| Formula | Space group | Theory | Result |
|---|---|---|---|
| Ba$_3$HN$_3$Si | Cmce | DFT (r2SCAN) | electron effective mass 1.80 electron masses |
| La2H4Po | R-3m | DFT (r2SCAN) | electron mass (in the ab plane) 1.2 m_e; electron mass (along c) 0.94 m_e |
| Cs2LiRh3F12 | R-3m | hybrid DFT (HSE06) | theoretical band gap 3.46 eV |
| BaCuMnSe$_3$ | P2$_1$/m | DFT (r2SCAN) | log moment slope with log volume 0.51; hydrostatic bulk modulus 43.2 GPa |
| K2MgBr6 | C2/m | r²SCAN+rVV10 | reflectance (450 nm) 34 %; reflectance (550 nm) 35 %; reflectance (633 nm) 36 %; reflectance (650 nm) 36 % |
| CrI$_{12}$Zr$_6$ | R$\bar{3}$ | r²SCAN+rVV10 | bulk modulus 22 GPa |
| AlBr$_6$Fe | Cm | r²SCAN+U+rVV10 | electron mass (along b) 4.6 m_e |
| Cs2KAcBr6 | P21/c | r²SCAN+rVV10 | volume 42.0 Å³ per atom |
| Ag7TaS6 | Pc | DFT (r2SCAN) | energy above hull 8 meV/atom; cohesive energy 3.64 eV/atom; density 6.26 g/cm³; formation energy with spin-orbit coupling -0.372 eV/atom |
| AsNi$_2$Zn | P2$_1$/c | DFT (r2SCAN) | states at the Fermi level per eV per atom of its element (Ni 3d) 0.45; states at the Fermi level per eV per atom of its element (Zn 3d) 0.009; states at the Fermi level per eV per atom of its element (As 4s) 0.040; states at the Fermi level per eV per atom of its element (As 4p) 0.33 |
| Ga$_3$Hf$_2$Ru | P6$_3$/mmc | DFT (r2SCAN) | mean Bader basin volume (Hf) 15.5 Å³; mean Bader basin volume (Ru) 20.4 Å³; mean Bader basin volume (Ga) 15.5 Å³ |
| Br$_2$ClNbO | C2 | r²SCAN+rVV10 shifted to the HSE06 gap | refractive index at 589 nm (along b) 2.20; refractive index at 589 nm (at 47° from a) 2.30; refractive index at 589 nm (at 19° from c) 2.51 |